First-principles data

| Compound | Symmetry | Method | Li–Se nearest-neighbor distance [Å] | Ce–Se nearest-neighbor distance [Å] |
|---|---|---|---|---|
| CeLi3Se3 | R-3, #148 | r²SCAN | 2.58 | 2.97 |